TASK predicts that near-interface Zn_Si in an a-SiO₂/a-InGaZnO₄ stack (0.8 Å deep in the a-SiO₂ layer measured from interface 2, bonded to 4 O) (remark: one site in one model; a metastable level in HSE06; includes a wider rearrangement of the stack; not converged with the cell's size; the same calculation in HSE06 missed its lab check) has a (-1/-2) charge transition level above the a-InGaZnO₄ VBM of 0.71 eV.